DFT results

When Ca$_{2}$BrF$_{2}$ in I4/mmm is calculated with r2SCAN, from the optical spectrum, the free-carrier plasma frequency ω$_{p}$ is 1.57 eV.
We ran r2SCAN, from the optical spectrum on CaZn$_{4}$Al in Cmmm and found that its free-carrier plasma frequency ω$_{p}$ is 5.93 eV.
When ScRhP in Pnma is calculated with r2SCAN+rVV10, from the optical spectrum, the free-carrier plasma frequency ω$_{p}$ is 2.93 eV.
We ran r2SCAN+rVV10, from the optical spectrum on CaPt3P in P4/nmm and found that its free-carrier plasma frequency ω$_{p}$ is 3.70 eV.
When alpha-PdBi2 in C2/m is calculated with r2SCAN+rVV10, from the optical spectrum, the free-carrier plasma frequency ω$_{p}$ is 4.99 eV.
When Na$_{5}$Sb$_{4}$ in I4/mmm is calculated with r2SCAN+rVV10, from the optical spectrum, the free-carrier plasma frequency ω$_{p}$ is 6.96 eV.
We ran r2SCAN, from the optical spectrum on half-Heusler MgAuSn in F-43m and found that its free-carrier plasma frequency ω$_{p}$ is 6.76 eV.
When Mg$_{2}$CdIn in I4/mmm is calculated with r2SCAN, from the optical spectrum, the free-carrier plasma frequency ω$_{p}$ is 8.07 eV.
We ran r2SCAN, from the optical spectrum on BaPt$_{2}$B$_{2}$ in Cmcm and found that its free-carrier plasma frequency ω$_{p}$ is 2.20 eV.
When Dy$_{4}$TiS$_{6}$ in C2/m is calculated with r2SCAN, from the optical spectrum, the free-carrier plasma frequency ω$_{p}$ is 3.02 eV.
When cubic BaOsO$_{3}$ is calculated with r2SCAN, from the optical spectrum, the free-carrier plasma frequency ω$_{p}$ is 3.02 eV.
When YPd$_{2}$Al in Fm$\bar{3}$m is calculated with r2SCAN, from the optical spectrum, the free-carrier plasma frequency ω$_{p}$ is 5.83 eV.
When LiSb$_{2}$Te in P4/mmm is calculated with r2SCAN+rVV10, from the optical spectrum, the free-carrier plasma frequency ω$_{p}$ is 9.58 eV.
When TiWP$_{2}$ in Imm2 is calculated with r2SCAN, from the optical spectrum, the free-carrier plasma frequency ω$_{p}$ is 1.56 eV.
When LuZnSi in P$\bar{6}$m2 (wavelength: 633, thickness: 10) is calculated with PBEsol, from the optical spectrum, the free-carrier plasma frequency ω$_{p}$ is 5.01 eV.
When Li$_{4}$Pd$_{2}$SiAs in P$\bar{4}$m2 is calculated with r2SCAN, from the optical spectrum, the free-carrier plasma frequency ω$_{p}$ is 5.67 eV.
We ran r2SCAN, from the optical spectrum on Mg$_{2}$AuAl$_{3}$ in P6$_{3}$/mmc and found that its free-carrier plasma frequency ω$_{p}$ is 5.09 eV.
When Ta5AlC4 in R-3m is calculated with r2SCAN, from the optical spectrum, the free-carrier plasma frequency ω$_{p}$ is 3.25 eV.
When CaPb$_{3}$Sn in Cmmm is calculated with r2SCAN, from the optical spectrum, the free-carrier plasma frequency ω$_{p}$ is 4.87 eV.
We ran PBEsol, from the optical spectrum on Li2HgAl in P4/mmm (wavelength: 350, thickness: 10) and found that its free-carrier plasma frequency ω$_{p}$ is 7.90 eV.
We ran r2SCAN, from the optical spectrum on SrHf$_{2}$S$_{4}$ in P2/m and found that its free-carrier plasma frequency ω$_{p}$ is 3.93 eV.
When Mg3NiPt2Sn3 in P3m1 is calculated with r2SCAN, from the optical spectrum, the free-carrier plasma frequency ω$_{p}$ is 6.61 eV.
We ran r2SCAN+rVV10, from the optical spectrum on ThSb$_{2}$ in P4/nmm and found that its free-carrier plasma frequency ω$_{p}$ is 4.53 eV.
When YCBr in C2/m is calculated with r2SCAN+rVV10, from the optical spectrum, the free-carrier plasma frequency ω$_{p}$ is 3.76 eV.